r2SCAN predicts that MoPd₂ (space group No. 166) has an atomic volume of 15.1 Å3/atom.

PBEsol predicts that Al₅As₄In₂P₃ (space group No. 160) (-3% [0001] uniaxial strain) has an atomic volume of 22.8 Å3/atom.

LDA predicts that barium hexafluoridoplatinate(IV) (space group No. 166) has an atomic volume of 13.3 Å3/atom.

LDA gives Ga2AsSb (space group Cm) an atomic volume of 24.9 Å3/atom.

r2SCAN predicts that RbLi2ScP2 (space group P-3m1) has an atomic volume of 20.9 Å3/atom.

PET-OMAD-S (machine-learned potential) predicts that BaCa₃Ge₄Zn₄ (space group No. 12) (-2.4% [001] uniaxial strain) has an atomic volume of 22.2 Å3/atom.

HISS predicts that Mo₇Ti (space group No. 123) ((001) biaxial strain, ε = -1%) has an atomic volume of 15.1 Å3/atom.

r2SCAN predicts that Ca₂IN (space group No. 194) (at p = 0.5 GPa) has an atomic volume of 22.5 Å3/atom.